DFT results

compound	functional	remark	reaction energy relative to isolated adsorbed species, without coadsorbate interactions [eV]
CH3NC(CH2)NCH3(ads) → CH3NC(CH2)NCH2(ads) + H(ads) on the Ru(10-11) surface	r2SCAN+rVV10//rev-vdW-DF2	not checked against measurements	-0.27